Calculated properties

tetragonal Hf4N5 (I4/m) by DFT (r2SCAN) → C11 415 GPa, C12 67.2 GPa, C13 160 GPa, C33 476 GPa, C44 144 GPa, C66 163 GPa